With r2SCAN+rVV10, we obtain for C11H11NO3S2 (P-1) a computed E_g^dir of 1.84 eV.

Calculations on Rb2K2ZnP2 (R-3m) with DFT-HSE06 yield a computed E_g^dir of 1.64 eV and a computed band gap with SOC of 1.52 eV.